Computed values

PbSnSr8O12 (R-3)
functional: r2SCAN meta-GGA
calculated band gap: 2.83 eV

BiAs7S12 (Pm), under biaxial strain of +1.6% in the (010) plane
functional: HSE06+D3(BJ)
calculated band gap: 1.60 eV

Na2H4InO4Br (P4/nmm), keeping the Na2H4InO4Cl lattice
functional: HSE06 hybrid DFT
calculated band gap: 4.81 eV

Sn4Rh (P3121), P = 0.5 GPa
functional: HSE06 hybrid DFT
calculated band gap: 0.00 eV

BiSnIn (Pnma), under biaxial strain of +1.5% in the (010) plane, other dimensions fixed
functional: DFT (PBEsol)
calculated band gap: 0.00 eV

ZrTeSe4 (C2/m)
functional: GW (G0W0 from r2SCAN)
calculated band gap: 1.03 eV

Mn5Pt (P-62m)
functional: TPSS
calculated band gap: 0.00 eV

Rh3MnHf4 (P4/mmm)
functional: r2SCAN-L
calculated band gap: 0.00 eV